First-principles data

Calculations on a neutral C interstitial in Mg5Rh6Sn [C2/m] (36-atom cell) with GAM yield an electronic DOS in a window of about ±0.4 eV centered on the Fermi energy of 0.364 states/eV per atom.